First-principles data

| compound | symmetry | case | functional | result |
|---|---|---|---|---|
| AlGa4In | C2/m | (110) facet, thickness t = 11.8 Å | PET-OMat-S (machine-learned potential) | surface formation energy 0.5 J/m^2 |
| Ta3Ag2 | - | (110) film, about 7 Å thick | r²SCAN | vacuum work function 4.6 eV |